Calculated properties

W3CrB4 (space group Imm2), (100) surface, 7.7 Å film by SG4 → average DOS within approximately ±0.2 eV of the Fermi level 0.665 states/eV per atom
Ag2In2Se3S (space group Pc) by MACE-MPA-0 (machine-learned potential) → heat of formation -0.44 eV per atom